Computed values

Crystal & Symmetry & Functional & Smallest direct bandgap in single-shot GW (G₀W₀) with spin–orbit effects [eV] & Calculated direct QP gap minus fundamental QP gap (G_0W_0, SOC included) [eV] \\
\hline
lithium niobite (LiNbO2) & - & G0W0@r²SCAN (with r²SCAN's spin-orbit coupling added) & 2.38 & 0.00 \\
Li6InN3 & Pnma, no. 62 & G0W0@r²SCAN (with r²SCAN's spin-orbit coupling added) & 2.97 & 0.00 \\
RaHgTe2 & I4/mcm, no. 140 & G0W0@r²SCAN (with r²SCAN's spin-orbit coupling added) & 1.53 & 0.45 \\
Pb2CdS2F2 & P42/nmc & G0W0@r²SCAN (with r²SCAN's spin-orbit coupling added) & 3.19 & 0.39 \\
AsON & I212121 & G0W0@r²SCAN (with r²SCAN's spin-orbit coupling added) & 5.45 & 0.88 \\
La2Y2O4TeF2 & I4/mmm, no. 139 & G0W0@r²SCAN (with r²SCAN's spin-orbit coupling added) & 3.54 & 0.07 \\
Zn2GaAlAs2S2 & Pm, no. 6 & G0W0@r²SCAN (with r²SCAN's spin-orbit coupling added) & 2.51 & 0.03 \\
CdBe4Te5 & I-4m2, no. 119 & G0W0@r²SCAN (with r²SCAN's spin-orbit coupling added) & 2.66 & 0.00 \\